First-principles data

DFT (r2SCAN) run on Cl occupying Si sites at the coincidence-lattice interface of B20-structured CoSi(001) against N-terminated TiN(111), one solute atom per 1.15 nm², matched at 6:15 surface cells, rotated by 0°, TiN strained by 1.5% and -2.4% (remark: not checked against measurements; an idealized interface, with no sites tried inside the TiN; the host has moments that may be an artifact; the interface was relaxed in a higher electronic state) finished: min E_seg vs. substitutional solute in bulk CoSi (E_seg < 0: segregation favored) = -2.49 eV